According to GFN1-xTB (tight binding), B6N5P (Cm) has a theoretical direct gap Eg,dir of 4.219 eV.

According to DFT-PBEsol, PdGeO2 (R-3m) (+2.4% biaxial strain in the (0001) plane, other dimensions held) has a DOS within ~0.2 eV of EF of 0.619 states/eV per atom, an average Fermi velocity of 2.596 10⁵ m/s, an energy relative to the unstrained structure of 10.89 meV/atom and an average in-plane stress (tensile positive) of 6.151 GPa.

At the DFT-r2SCAN level, a freestanding sheet of gallium telluride shows a ⟨dNN⟩ of 2.555 Å, a thickness between the outermost atoms of 4.954 Å, a lattice constant a of 4.085 Å and an average of the 3 shortest interatomic distances from the Te site of 2.673 Å.

At the DFT-PBEsol level, MgZn2O3 (P3m1) (at 4 GPa) (remark: doubtful) shows a hole conductivity effective mass (directional harmonic mean) of 0.630 m0.

At the DFT-PBE level, GeSi5 (P3m1) (+2% biaxial strain in the (0001) plane) shows a hole conductivity effective mass (directional harmonic mean) of 0.203 m0, an energy relative to the unstrained structure of 10.58 meV/atom and an average in-plane stress (tensile positive) of 3.908 GPa.

At the HSE06@PBE level, ordered Sn0.5Ge0.5Se (Pmc2_1) (+0.5% biaxial strain in the (001) plane) shows a theoretical electronic band gap of 1.15 eV.

At the DFT-PBE level, HfMoN2 (P-6m2) (-3% biaxial strain in the (0001) plane) shows a DOS within ~0.2 eV of EF of 0.352 states/eV per atom, an average Fermi velocity of 4.635 10⁵ m/s, an energy relative to the unstrained structure of 43.10 meV/atom and an average in-plane stress (tensile positive) of -19.49 GPa.

Experimentally, unstrained SiC (3C, F-43m) has a smallest direct gap of 6.0 eV (298 K). According to PBE0@PBE, 14H-silicon carbide (P3m1) (+0.75% biaxial strain in the (10-10) plane) has a theoretical direct gap Eg,dir of 4.605 eV.

According to DFT-r2SCAN, Hf6TaNbC8 (C2/m) (-4.5% biaxial strain in the (001) plane) (remark: doubtful) has an energy relative to the unstrained structure of 101.9 meV/atom.

As measured, unstrained AlAs (F-43m) has a shear modulus of 42.4 GPa and a Young's modulus of 116 GPa. At the DFT-PBEsol level, wurtzite AlAs (P63mc) (on the lattice of GaAs) shows a VRH shear modulus G of 37.88 GPa, a polycrystalline Young's modulus (Hill) of 96.60 GPa, a stiffness matrix element C11 of 127.6 GPa, a stiffness matrix element C12 of 49.89 GPa and a stiffness matrix element C13 of 35.91 GPa.

According to WC, ordered BaS0.5Te0.5 (R-3m) (-0.75% biaxial strain in the (0001) plane) has a theoretical direct gap Eg,dir of 1.816 eV.

According to DFT-r2SCAN, hafnium germanate (I4_1md) has a Debye temperature ΘD from the average sound velocity of 551.5 K.